Calculated properties

compound, space group, case, theory, result, observed
gamma-Bi2MoO6, -, -, DFT (r2SCAN), theoretical band gap 2.4 eV, "optical gap = 2.77 eV (indirect-gap Tauc analysis, UV-Vis DRS Tauc plot)"
copper cobalt gallium oxide (Cu8CoGa7O16), No. 1, -, DFT (r2SCAN), density 5.81 g/cm³; energy above competing phases 169 meV/atom; cohesive energy 4.45 eV/atom, -
magnesium tungsten oxide (Mg3WO6), No. 148, (11-20) face, DFT (r2SCAN), surface energy 1.1 J/m², -
indium telluride (In7Te10), No. 155, point defect O_i, "the study of a defect (r²SCAN+rVV10, against HSE06's band edges)", "defect's formation energy in mid-gap, under the growth that favours it 1.14 eV; interstitial's formation energy in mid-gap, from its element -1.61 eV", -
strontium magnesium chloride (SrMg2Cl6), No. 162, -, r²SCAN+rVV10, density 2.59 g/cm³; energy above competing phases 18 meV/atom; cohesive energy 3.94 eV/atom, -
calcium oxide (CaO3), No. 41, -, hybrid DFT (HSE06), theoretical band gap 4.7 eV, -
cadmium zinc selenide (CdZn2Se3), No. 9, "neutral point defect V_Zn, Zn-rich regime", r²SCAN+rVV10, formation energy 3.7 eV, -
Fe-Co-Al compound Fe6CoAl, No. 123, -, DFT (r2SCAN), volume 12 Å³ per atom, -
melilite-type Ba2ZnGe2O7, -, -, r²SCAN+rVV10, depth of the self-trapped electron's level 2.08 eV; electron self-trapping energy 0.09 eV, -
magnesium cadmium oxide (Mg2CdO3), No. 164, -, r²SCAN+rVV10, volume 10 Å³ per atom, -
YPd2Si2, I4/mmm, (114) surface, r²SCAN+rVV10, work function 4.1 eV, -
KCaCl3, Pnma, (100) surface, r²SCAN+rVV10, surface energy 0.4 J/m², -